{"compound": "rhombohedral YOF", "system": "interstitial lithium atom (Li_i)", "method": "DD-RSH-CAM", "remark": "this charge state isn't settled", "shortest Li–F separation, defect charge -1 [Å]": 1.99}